Calculated properties

Crystal & System & Method & Remark & Result \\
\hline
Si$_{28}$B$_{6}$P$_{4}$O$_{75}$ model of BPSG with three B and two P for every 14 Si & reaction B-O + H2O → B-OH + H-O of one molecule with one B-O bond, at one 1.36 Å bond picked for a low product, with the attacked B bonded to 3 O, and the leaving O to 1 B and 1 Si at an angle of 149° to the bond, before the molecule comes & r²SCAN+rVV10 & the glass is a bond-switching model & net Bader charge of the boron atom under attack 2.44 e; Bader charge of the leaving oxygen -1.63 e \\
amorphous sp²-bonded BN & reaction B-N + H2 → B-H + H-N of one molecule with one B-N bond, at one 1.44 Å bond picked as typical, with the attacked B bonded to 3 N, and the leaving N to 3 B at angles of 110° and 119° to the bond, with the molecule beside it, before it reacts & r²SCAN+rVV10 & the glass is a bond-switching model & net Bader charge of the boron atom under attack 2.25 e; Bader charge of the leaving nitrogen -2.26 e; Bader charge of the molecule's attacking hydrogen 0.03 e; Bader charge of the transferred hydrogen -0.04 e \\
boron-doped amorphous silica (4 B per 15 Si, Si$_{30}$B$_{8}$O$_{72}$ supercell) & reaction B-O + H2O → B-OH + H-O of one molecule with one B-O bond, product of attack on B bonded to 3 O at one representative 1.36 Å bond, leaving O bonded to 1 B and 1 Si, 125° bond angle at that O & r²SCAN+rVV10 & the glass is a bond-switching model & net Bader charge of the boron atom under attack 2.42 e; Bader charge of the leaving oxygen -1.45 e; AIM charge on the oxygen atom from the reactant molecule -1.42 e; Bader charge of the transferred hydrogen 0.65 e \\
amorphous SiBCN with 8% H (modelled as Si28B24N54C8H10) & reaction B-C + HF → B-F + H-C of one molecule with one B-C bond, at one 1.64 Å bond picked for a low product, with the attacked B bonded to 1 N and 2 C, and the leaving C to 2 B and 2 Si at angles of 91°, 117° and 121° to the bond, before the molecule comes & r²SCAN+rVV10 & the glass is a bond-switching model & net Bader charge of the boron atom under attack 1.93 e; Bader charge of the leaving carbon -2.56 e \\